Calculated properties

a mean-field microkinetic model on rev-vdW-DF2 (worse than guessing on published processes) gives thermal ALD of Ru on Ru(0001) from Ru(PhEt)(chd), then O2, then H2 (doses: 10 Pa for 2 s then 100 Pa for 10 s then 100 Pa for 10 s, with 5 s purges, PhEt: ethylbenzene, chd: 1,3-cyclohexadiene) (remark: this model missed its lab check; the model has no sink for the precursor's carbon, so any that stays limits growth; rests on which adsorbates are assumed to crowd each other; the precursor may go on decomposing, so the real window may end far lower; the film may be impure) a lowest temperature of the ALD window (scanned from 50 to 400 °C) of 175 °C.

a mean-field microkinetic model on rev-vdW-DF2 (worse than guessing on published processes) gives the thermal Rh ALD recipe on Rh(111) with Rh(HFAC)(CO)₂ dosed first and H₂O second (doses: 10 Pa for 2 s then 100 Pa for 10 s, with 5 s purges, hfac: hexafluoroacetylacetonate) (remark: this model missed its lab check; the model has no sink for the precursor's carbon, so any that stays limits growth; rests on which adsorbates are assumed to crowd each other; the precursor may go on decomposing, so the real window may end far lower; the film may be impure) a lowest temperature of the ALD window (scanned from 50 to 400 °C) of 275 °C.